HSE06 run on Hg₄TeSe₂S (#121) finished: calculated band gap = 0.00 eV
HSE06 run on LiLaNp₂O₈ (lithium lanthanum neptunium oxide) (#65) finished: calculated band gap = 3.36 eV
HSE06 run on C₃₂H₂₄N₂O₂ (#5) finished: calculated band gap = 2.96 eV
r²SCAN run on CuAu8 (I4/mmm) finished: calculated band gap = 0.00 eV
GW (G0W0 from r2SCAN) run on CdZnTe2 (P-4m2) finished: calculated band gap = 2.06 eV
HSE06 run on RbNiNpSe₃ (rubidium nickel neptunium selenide) (#11) finished: calculated band gap = 0.00 eV
HSE06 run on Cu₃Mn₂F₁₂·12H₂O (#2) finished: calculated band gap = 3.70 eV
HSE06 run on C₁₂H₁₁N₃O (#4) finished: calculated band gap = 2.86 eV
HSE06 run on BaCdCl4 (P4/nbm) finished: calculated band gap = 5.45 eV
HSE06 run on FeNbSe₂ (iron niobium selenide) (#14) finished: calculated band gap = 0.00 eV
r²SCAN run on GaHf₄S₈ (gallium hafnium sulfide) (#166) finished: calculated band gap = 0.00 eV
GW (G0W0 from r2SCAN) run on ZnAlPSe (#160) finished: calculated band gap = 3.31 eV
HSE06 run on Sr₂HgAsP (#36) finished: calculated band gap = 0.84 eV
r²SCAN run on VMo₄Ir₅ intermetallic (#123) finished: calculated band gap = 0.00 eV
HSE06 run on Ca₃Ga₂Ge₃ (calcium gallium germanide) (#63) finished: calculated band gap = 0.00 eV
HSE06 run on Na₂PbNpO₆ (sodium lead neptunium oxide) (#14) finished: calculated band gap = 2.70 eV
HSE06 run on Ac(BH4)3 (Fm-3c) finished: calculated band gap = 6.55 eV
HSE06 run on Tb7FeI12 (R-3) (remark: 4f levels left out) finished: calculated band gap = 0.41 eV
r2SCAN+rVV10 run on CdHfCl₆ (cadmium hafnium chloride) (#163) finished: calculated band gap = 4.17 eV
r2SCAN+rVV10 run on C18H10O3S3 (P-1) finished: calculated band gap = 1.24 eV
HSE06 run on C12H12N2O2S (P-1) finished: calculated band gap = 2.74 eV
HSE06 run on In₂GaF₅ (indium gallium fluoride) (#123) finished: calculated band gap = 3.76 eV
HSE06 run on NaLi₃CrSbO₆ (#5) finished: calculated band gap = 4.75 eV
HSE06 run on NHS₇ (#62) finished: calculated band gap = 3.62 eV